Q: What does hybrid DFT (HSE06) give for strontium replacing barium (Sr_Ba) in cubic LiBa2RuO6 (space group Fm-3m) (on 1 of 8 sublattice sites)?
A: The electronic density of states near the Fermi level (within about 0.4 eV) is 0.048 states/eV per atom, the spin polarisation in the vicinity of the Fermi level is 90.53 %, the net μ_spin per cell is 4 μ_B and the maximum atom-resolved spin moment is 0.581 μ_B.

Q: What does OFR2 give for a neutral hydrogen interstitial defect (H_i) in trigonal LaRh2P2 (space group P3_221) (supercell size: 30 atoms, reference: pure elements) (remark: doubtful: it includes the strain energy of another functional's geometry)?
A: The defect formation energy is 0.43 eV.

Q: What does SevenNet-l3i5 (machine-learned potential) give for gold replacing gallium (Au_Ga) in orthorhombic HfCuGaAl (space group Pmmm) (on 1 of 8 sublattice sites)?
A: The substitution energy E_sub is 0.09 eV.

Task: estimate the hybrid DFT (HSE06) result for tetragonal Mn3Co4Ga (space group I4/mmm).
Answer: electronic density of states near the Fermi level (within about 0.2 eV) 0.281 states/eV per atom, spin polarisation in the vicinity of the Fermi level -15.50 % and maximum atom-resolved spin moment 3.642 μ_B

Q: What does rMGGAC give for hexagonal KBaSb(11-20) (space group P6_3/mmc) (t_film = 11.9 Å)?
A: The ionization potential is 2.68 eV.

Q: What does DFT (PBEsol) give for Zr substituting for Hf in HfVCo4 (space group F-43m) (1 in 4)?
A: The unit cell dimension a is 6.618 angstrom, the mean dopant-site bond length (CN = 16) is 2.783 angstrom and the per-atom volume change ΔV/V0 is 0.240 %.

Task: estimate the DFT (r2SCAN) result for orthorhombic Cs2TaBr2Cl2I2 (space group Fmmm) (remark: doubtful: a missing or small moment may come from starting with too little spin, or none).
Answer: electronic density of states near the Fermi level (within about 0.4 eV) 0.714 states/eV per atom

Q: What does r2SCAN+D3(BJ)-ATM give for monoclinic K2HgTe2 (space group C2/m) (remark: doubtful: it relaxed to a cell whose proportions differ from the given one's by over 8%)?
A: The ΔHf is -0.86 eV per atom.